Simulation summary

GaAlSb2 (P-4m2), B on Ga's site, an ordered alloy, with the pure elements as reservoirs by HSE06 (remark: not checked against measurements) → formation energy with Fermi level in mid gap 1.93 eV, most stable charge with Fermi level in mid gap 0.00 e, formation energy with Fermi level at valence band top (charge 0) 1.93 eV
ordered GeSe0.25S0.75 (P-1, no. 2), Bi-for-Se substitution, atomically ordered alloy, each species in equilibrium with its pure elemental phase by r2SCAN+rVV10 with HSE06 band edges (remark: not checked against measurements) → formation energy with Fermi level in mid gap 1.87 eV, most stable charge with Fermi level in mid gap -1 e
galena (PbS) (Fm-3m), Er on Pb's site, with the pure elements as reservoirs by HSE06 (remark: the guest's 4f shell is frozen; not checked against measurements) → formation energy with Fermi level in mid gap -4.28 eV, most stable charge with Fermi level in mid gap 1 e, formation energy with Fermi level at valence band top (charge +1) -4.68 eV
zinc-blende cadmium(II) telluride (F-43m, no. 216), Nb-for-Cd substitution, μi = μi(pure element) for every species by HSE06 (remark: a hybrid suits this metal reservoir poorly; not checked against measurements) → formation energy with Fermi level in mid gap 1.53 eV, most stable charge with Fermi level in mid gap 1 e, formation energy with Fermi level at valence band top (charge +2) 0.69 eV, formation energy with Fermi level at valence band top (charge +1) 0.74 eV, formation energy with Fermi level at valence band top (charge 0) 2.25 eV
Zn4SeS3 (P-43m), interstitial B, an ordered alloy, with the pure elements as reservoirs by HSE06 (remark: a lower state may be missing; not checked against measurements) → formation energy with Fermi level in mid gap 4.02 eV, most stable charge with Fermi level in mid gap 1 e, formation energy with Fermi level at valence band top (charge +3) 0.10 eV, formation energy with Fermi level at valence band top (charge +1) 2.50 eV, formation energy with Fermi level at valence band top (charge 0) 4.41 eV, formation energy with Fermi level at valence band top (charge -1) 7.01 eV
ordered In0.5Al0.5P (P-4m2, no. 115), Pd-for-In substitution, μi = μi(pure element) for every species by rev-vdW-DF2 with HSE06 band edges (remark: not checked against measurements) → formation energy with Fermi level in mid gap 1.47 eV, most stable charge with Fermi level in mid gap -1 e
zinc-blende ZnSe, Bi-for-Zn substitution, μi = μi(pure element) for every species by HSE06 (remark: not checked against measurements) → formation energy with Fermi level in mid gap 2.53 eV, most stable charge with Fermi level in mid gap 1 e, formation energy with Fermi level at valence band top (charge +1) 1.32 eV, formation energy with Fermi level at valence band top (charge 0) 3.37 eV
zinc-blende boron monophosphide (F-43m, no. 216), Ca-for-B substitution, μi = μi(pure element) for every species by rev-vdW-DF2 with HSE06 band edges (remark: not converged with the cell's size; not checked against measurements) → formation energy with Fermi level in mid gap 5.32 eV, most stable charge with Fermi level in mid gap 0.00 e
MgZnO2 (Pmc21), Gd on Mg's site, an ordered alloy, with the pure elements as reservoirs by HSE06 (remark: the guest's 4f shell is frozen; not checked against measurements) → formation energy with Fermi level in mid gap -1.97 eV, most stable charge with Fermi level in mid gap 1 e, formation energy with Fermi level at valence band top (charge +1) -3.90 eV
Pb2ZrTiO6 (R3m), Rh on Pb's site, on the 3a site with 9 O neighbours at a mean 2.77 Å, with the pure elements as reservoirs by r2SCAN with HSE06 band edges (remark: not checked against measurements) → formation energy with Fermi level in mid gap 2.52 eV, most stable charge with Fermi level in mid gap -1 e
orthorhombic Sb2Se3 (Pnma), Li on Sb's site, on the 4c site with 6 Se neighbours at a mean 2.95 Å, with the pure elements as reservoirs by r2SCAN+rVV10 with HSE06 band edges (remark: not checked against measurements) → formation energy with Fermi level in mid gap -1.32 eV, most stable charge with Fermi level in mid gap -2 e
α-beryllium monoxide, Pt in an interstitial position, μi = μi(pure element) for every species by rev-vdW-DF2 with HSE06 band edges (remark: a lower state may be missing; not checked against measurements) → formation energy with Fermi level in mid gap 11.90 eV, most stable charge with Fermi level in mid gap 0.00 e